First-principles data

TiBrCl (space group P4/nmm) was studied in PBE, where its ΔHf equals -1.05 eV per atom.
Be1 Cd1 P4 Sn2 (space group I-4) was studied in PET-OMAD-S (machine-learned potential), where its ΔHf equals -0.14 eV per atom.
Within LDA, a 2D sheet of H1 Si1 (space group P-3m1) (1L) (remark: doubtful: it includes the strain energy of another functional's geometry) is found to have a ΔHf of 0.03 eV per atom.
Within PBE, Ag3 Cl1 S3 Te1 (space group R3m) is found to have a ΔHf of -0.18 eV per atom.